{"compound": "InGaZnO4 (amorphous, bare surface)", "system": "surface Ga atom (bonded to 4 O, and to N of the adsorbate; 2.0 Å below the adsorbate-free surface's top heavy atom) beside intact adsorbed In(NMe2)3, surface concentration Γ = 0.86 nm⁻²", "method": "PBEsol ΔSCF on r²SCAN+rVV10 geometries", "remark": "its lab check passed, but had no case like this; one small patch, and a learned potential made the glass; its calibration, in a metal, may not carry over", "E_B(Ga 2p3/2) (adsorbate-free surface E_vac = 0, calibrated to one experimental line) [eV]": 1122.92}